Crystal & Symmetry & Case & Method & Result \\
\hline
LaPt$_{5}$Sb & #2 & neutral Sb-on-Pt antisite (site 1 of 5), 42-atom cell & r2SCAN+rVV10 & density of electronic states g(E) within roughly 0.4 eV on either side of the Fermi level 0.404 states/eV per atom \\
Y5Ge3 & Fmmm & In substituting for Ge (9-fold site), 1 in 12 & DFT (PBEsol) & density of electronic states g(E) within roughly 0.4 eV on either side of the Fermi level 1.034 states/eV per atom \\
RuCo$_{3}$Si$_{8}$ & #69 & Au atom occupying a Co lattice site (site 2 of 2), 1 in 6 & r2SCAN meta-GGA & density of electronic states g(E) within roughly 0.4 eV on either side of the Fermi level 0.314 states/eV per atom \\
In$_{5}$AlN$_{5}$As & #1 & Cd atom occupying an In lattice site (site 3 of 5), 1 in 10 & PBEsol+D3(BJ) & density of electronic states g(E) within roughly 0.4 eV on either side of the Fermi level 0.069 states/eV per atom \\
TaSn$_{3}$S$_{8}$ & #164 & neutral missing S atom (site 1 of 4), 36-atom cell & r2SCAN+D3(BJ) & density of electronic states g(E) within roughly 0.4 eV on either side of the Fermi level 0.168 states/eV per atom \\
Sc7In & Fm-3m & neutral Sc vacancy (next to 12 Sc), 32-atom cell & HSE06 hybrid DFT & density of electronic states g(E) within roughly 0.4 eV on either side of the Fermi level 1.042 states/eV per atom \\
NbIr & P4/mmm & - & HLE17 & density of electronic states g(E) within roughly 0.4 eV on either side of the Fermi level 0.886 states/eV per atom \\
Cu$_{4}$PdO$_{8}$ & #216 & - & r2SCAN meta-GGA & density of electronic states g(E) within roughly 0.4 eV on either side of the Fermi level 0.465 states/eV per atom; spin polarization near the Fermi level 51.14 %; Hill shear modulus 31.82 GPa; Hill-averaged Young's modulus 88.19 GPa; second-order elastic constant C$_{11}$ 154.7 GPa; second-order elastic constant C$_{12}$ 115.4 GPa \\